[DD-PBE0 on HSE06 geometries] 4H-silicon carbide, Mg replacing Si next to vanadium replacing Si, 4H polytype, charge +1, spin 1, on the hexagonal site of Si and the quasi-cubic site of Si, about Cs symmetry, nucleus: V with 4 C at 1.82 to 1.97 Å, part of the defect, 3.82 Å from the atom with the most spin: atomic spin population (Voronoi partitioning) = -0.010 electrons
[HSE] HfO2 in Pca21, Al on Hf's site next to Sc on Hf's site, charge -1, spin 1/2, about C1 symmetry, nucleus: Hf with 7 O at 2.05 to 2.25 Å, 3.61 Å from the atom with the most spin (remark: this charge is never the stable one; the electron may be partly the host's own): atomic spin population (Voronoi partitioning) = -0.001 electrons, d-projected spin magnetization within the atom's PAW sphere = -0.001 electrons